{"formula": "4H-PbI₂", "xc": "a thermal average over PBEsol's bands (fitted to HSE06's, with spin-orbit coupling)", "electrons' conductivity mass on HSE06's bands [mₑ]": 0.417}
{"formula": "NaLiTe", "sg": "P4/nmm, #129", "case": "carriers: electrons", "xc": "a thermal average over PBEsol's bands (fitted to HSE06's, with spin-orbit coupling)", "electrons' conductivity mass on HSE06's bands [mₑ]": 0.464}
{"formula": "Ca₄CdO₅", "sg": "I4/m, #87", "case": "carriers: electrons", "xc": "a thermal average over PBEsol's bands (fitted to HSE06's)", "electrons' conductivity mass on HSE06's bands [mₑ]": 0.425}
{"formula": "Rb₂MgSnO₄", "sg": "P2/m, #10", "case": "carriers: electrons", "xc": "a thermal average over PBEsol's bands (fitted to HSE06's)", "electrons' conductivity mass on HSE06's bands [mₑ]": 0.338}
{"formula": "NaSmSe₂", "sg": "R-3m, #166", "xc": "a thermal average over PBEsol's bands (fitted to HSE06's)", "electrons' conductivity mass on HSE06's bands [mₑ]": 0.476, "holes' conductivity mass on HSE06's bands [mₑ]": 1.053}
{"formula": "ZnO", "sg": "P4₂/mnm, #136", "case": "carriers: electrons", "xc": "a thermal average over PBEsol's bands (fitted to HSE06's)", "electrons' conductivity mass on HSE06's bands [mₑ]": 0.274}
{"formula": "Mg₆SbPN₂", "sg": "P4/mmm, #123", "case": "carriers: electrons", "xc": "a thermal average over PBEsol's bands (fitted to HSE06's)", "electrons' conductivity mass on HSE06's bands [mₑ]": 0.280}
{"formula": "CsLuO₂", "sg": "P6₃/mmc, #194", "case": "carriers: electrons", "xc": "a thermal average over PBEsol's bands (fitted to HSE06's)", "electrons' conductivity mass on HSE06's bands [mₑ]": 0.453}
{"formula": "MgZn₅O₆", "sg": "Cm, #8", "case": "carriers: electrons", "xc": "a thermal average over PBEsol's bands (fitted to HSE06's)", "electrons' conductivity mass on HSE06's bands [mₑ]": 0.281}